## gaseous Ru(CO)3(NCMe), name: (acetonitrile)tricarbonylruthenium
binary-encounter-Bethe (BEB) theory on Hartree-Fock orbitals with an ωB97M-V threshold results
remark: not checked against measurements; Hartree-Fock's electronic state may differ from DFT's
total electron-impact ionization cross section at 50 eV: 17.8 Å²
total electron-impact ionization cross section at 70 eV: 19.5 Å²
total electron-impact ionization cross section at 100 eV: 19.6 Å²
total electron-impact ionization cross section at 200 eV: 16.4 Å²
total electron-impact ionization cross section at 500 eV: 10.1 Å²
total electron-impact ionization cross section at 1000 eV: 6.22 Å²

## indium-doped zinc blende Al0.67Sc0.33N, 12.5 at.% on the cation sublattice, cell and ions relaxed to zero stress, single Al26Sc16In6N48 SQS cell
PBEsol results
remark: not checked against measurements
energy relative to the wurtzite phase: 87.3 meV per formula unit